formula, symmetry, case, theory, remark, theoretical smallest valence-to-conduction band gap at the same k-point [eV], observed
AuC2N3, "Cmcm, No. 63", -, HSE06+D3, -, 3.796, -
Rb2AgInF6, "Fm-3m, No. 225", -, hybrid DFT (HSE06), -, 3.902, -
CdHg2Zn2Se5, I-4m2, on the lattice of MgHg2Zn2Se5, HSE03, -, 0.843, -
ZnAlBiTe, R3m, -, OFR2, -, 0.506, -
Tl2HSeBr, "P2_1/m, No. 11", +1.2% biaxial strain in the (001) plane, M05-2X, -, 4.544, -
MgZrIrAl, "F-43m, No. 216", on the lattice of MgZrIrIn, SCAN, -, 1.364, -
Al2BAs3, "P3m1, No. 156", -0.5% uniaxial strain along [0001], hybrid DFT (HSE06), -, 1.205, -
CaAl2Te4, "P4/nbm, No. 125", -, ωB97X, -, 6.219, -
ordered Ga0.5Al0.5P0.5Sb0.5, "Pmm2, No. 25", +1% biaxial strain in the (010) plane, DFT (PBEsol), doubtful: the gap is so narrow that the bands may be crossed or inverted, 0.232, -
zinc-blende ZnTe, -, -1.2% uniaxial strain along [110], RS-DDH, -, 2.000, unstrained ZnTe (F-43m): band gap 2.26 eV (298 K)
ordered Cd0.5Zn0.5Se0.5Te0.5, "I2_12_12_1, No. 24", -, DD-r²SCANH, -, 1.849, -
In2B3N5, "I-4m2, No. 119", at 2 GPa, DFT (PBEsol), -, 0.586, -
ordered Na0.5Li0.5CdI3, "Cm, No. 8", -, PBEsol+D3, -, 2.147, -
Zn4S3Se, P-4m2, at 16 GPa, DFT (r2SCAN), -, 2.984, -
Be4Se3O, Amm2, -, hybrid DFT (HSE06), -, 1.851, -
Bi2O2Se, "I4/mmm, No. 139", -, PBEsol+D3, -, 1.393, -
HfTiN2O, "I4mm, No. 107", -, r²SCAN0, -, 3.542, -
BaScCuSe3, "Cmcm, No. 63", on the lattice of BaScCuS3, DFT (PBEsol), -, 0.630, -
BeCdSeTe, "Pmm2, No. 25", "+1.5% uniaxial strain along [001], other dimensions held", hybrid DFT (HSE06), -, 1.764, -
Cs2TlCl3, Immm, -1.5% biaxial strain in the (001) plane, GLLB-SC, -, 6.967, -
H2HgNCl, "Pmma, No. 51", "+1% uniaxial strain along [010], other dimensions held", rVV10, -, 2.372, -
LaBiO2Te, I4mm, -, DFT-LDA, -, 1.295, -
BaSr3Hf4O12, P4/mmm, -, HSE12s, -, 5.900, -
BeCdSSe, R3m, -, mBJ, -, 2.115, -